Crystal & System & Functional & Remark & Oxygen-17 quadrupolar coupling C_Q [MHz] \\
\hline
amorphous indium gallium zinc oxide with an atomic ratio of In:Ga:Zn = 4:2:3 & O atom (bonded to 1 In, 1 Ga and 1 Zn; 2.92 Å from the defect) at an O vacancy (charge +2; the missing O was bonded to 2 In, 1 Ga and 1 Zn; nearest metals Ga at 2.0 Å, In at 2.1 Å, In at 2.5 Å, Zn at 2.6 Å and Zn at 3.2 Å) & HSE06 on r²SCAN geometries & such values missed their lab check; a learned potential made the glass & 4.87 \\